Computed values

A15 W₃Si | HSE06 | theoretical band gap 0.00 eV [expt.: band gap = 0 eV (A15, a metal, no gap)]
HfPb2SiO8 (space group I-4m2), on the lattice of HfSn2SiO8 | RS-DDH | theoretical band gap 3.62 eV
TiIn (space group P4/mmm), on the lattice of MnIn | LDA | theoretical band gap 0.00 eV
MoIr3 (space group P63/mmc), +2.4% biaxial strain in the (11-20) plane, other dimensions held | LDA | theoretical band gap 0.00 eV
Sb₄Se₄TeS (space group P2/m) | HISS | theoretical band gap 0.56 eV
MgScTi₂N (space group P4/mmm) | LDA | theoretical band gap 0.00 eV
Cs2KCo3Se6 (space group C2/m), +2.4% biaxial strain in the (100) plane | r²SCAN | theoretical band gap 0.88 eV
Al3PSb2 (space group I-4m2) | B3PW91 | theoretical band gap 1.90 eV
Sc2RuNi (space group P4/mmm) | vdW-DF3-opt1 | theoretical band gap 0.00 eV
B₄AlPSb₄ (space group R3m) | HSE06 | theoretical band gap 0.00 eV
BeZn3At8 (space group C2) | rVV10 | theoretical band gap 1.62 eV
WRuIrRh (space group Pmmm) | mBEEF | theoretical band gap 0.00 eV
Pb2GeSSe2 (space group I4mm) | LAK | theoretical band gap 1.26 eV
zinc telluride (ZnTe) (space group P6₄22), +6.75% shear strain between [0001] and [1-100] | HSE06 | theoretical band gap 1.24 eV [expt.: unstrained ZnTe (F-43m): band gap = 2.26 eV (bulk)]
BaCdSn₂Te₄ (space group P2/m), on the lattice of BaSrSn2Te4 | WC | theoretical band gap 0.00 eV
Ti₆Al₂C (space group P4/mmm) | HISS | theoretical band gap 0.00 eV
MoAl₂ (space group P2/m), on the lattice of TiAl2 | PBEsol | theoretical band gap 0.00 eV [expt.: unstrained MoAl2 (phase not stated): band gap = 0 eV (metallic, no gap)]
MgSc₂GeN₄ (space group I4̄2m) | HSE06 | theoretical band gap 3.96 eV
dilanthanum triselenide (La₂Se₃) (space group C2/m) | HSE06 | theoretical band gap 2.50 eV [expt.: La2Se3 (I-43d): band gap = 2.3 eV]
LaFe₂C₂ (space group I4/mmm) | r²SCAN | theoretical band gap 0.00 eV
Zn₂AlNO₂ (space group Cmc2₁) | r²SCAN+D3(BJ) | theoretical band gap 2.33 eV
NiIn2 (space group Fm-3m), -1% biaxial strain in the (001) plane | HSE06 | theoretical band gap 0.00 eV
HgHI (space group P1) | HSE06+D3(BJ) | theoretical band gap 2.70 eV
ZrTi2Se6 (space group R-3), +4.5% biaxial strain in the (0001) plane, other dimensions held | r²SCAN+D3(BJ) | theoretical band gap 0.20 eV